Simulation summary

compound  symmetry  theory  energy of mixing from Hg2Zn3S2Te3 and Hg2Mg3S2Te3 in the Cm structure [meV/atom]
Hg4Mg5ZnS4Te6  Pm, no. 6  GGA-PBEsol  -8.353